Computed values

crystal & system & theory & remark & E$_{vac}$ − E$_F$ [eV] \\
\hline
ReSTe & 2D sheet & DFT-PBEsol & doubtful & 4.6 \\
NbSSe & sheet & DFT-PBE & doubtful & 6.0 \\